{"compound": "ScInS₂", "space_group": "R3m, rhombohedral", "method": "HSE06 hybrid DFT", "atomic volume [A^3/atom]": 22.8}
{"compound": "CaSn2S3", "space_group": "P-3m1", "method": "DFT-LDA", "atomic volume [A^3/atom]": 23.0}
{"compound": "Hf₂CSe", "space_group": "R3m, rhombohedral", "method": "MACE-MPA-0 (machine-learned potential)", "atomic volume [A^3/atom]": 15.9}
{"compound": "Ca5Au2O8", "space_group": "I4/mmm", "method": "WC", "atomic volume [A^3/atom]": 13.1}